La substituting for V in paramontroseite VO2 (Pnma) (1 in 8) was studied in SOGGA (remark: doubtful: it includes the strain energy of another functional's geometry), where its ΔE_sub equals -1.9 eV.
Sr3Zn6Al3SiGe2 (C2) was studied in SevenNet-l3i5 (machine-learned potential), where its bulk modulus B equals 54 GPa.
The (100) surface of Nb3MoCN2 (Immm) (10.9 Å film) was studied in DFT-r2SCAN, where its average nearest-neighbor distance equals 2.113 angstrom, its vertical distance between the film's topmost and bottommost nuclei equals 9.146 angstrom and its minimum distance between any two atoms equals 2.006 angstrom.
The (100) surface of Li2AgAsS4 (I-42m) (11.1 Å film) was studied in DFT-PBEsol, where its surface energy γ equals 0.5 J/m².
Na4BeAlSi4O12Cl (I-4) was studied in TASK, where its theoretical largest energy gap near the Fermi level equals 7.787 eV and its theoretical occupied-unoccupied gap equals 7.787 eV.
A thin film exposing the (100) face of Mn2ZrGe2 (slab thickness of about 8 Å, surface indexed in the ordered cell) was studied in DFT-r2SCAN, where its density of states within about 0.2 eV of the Fermi energy equals 0.551 states/eV per atom, its spin polarization ratio near the Fermi energy equals -23.97 % and its largest local magnetic moment (spin contribution) equals 4.039 Bohr magnetons.
Within DFT-r2SCAN, a (001)-oriented surface of tetragonal YAu2 (#139) (13.4-Å-thick slab) is found to have a work function of 4.6 eV.
Within DFT-HSE06, a (001)-oriented surface of orthorhombic Ti6AuGa5 (#71) (17.7-Å-thick slab) is found to have a theoretical band-gap energy of 0.0 eV.